Simulation summary

DFT (PBE) run on rock salt NaBr in No. 225, (001) plane strained biaxially by +2.4% finished: lowest optical phonon at the zone centre (negative if imaginary) = 100.6 cm⁻¹, mean electronic relative permittivity = 2.794, long-wavelength refractive index (mean over directions) = 1.671, birefringence (extraordinary less ordinary index) = -0.003; vs lab value: unstrained NaBr (Fm-3m): electronic permittivity 2.59, refractive index 1.631 (at 750 nm)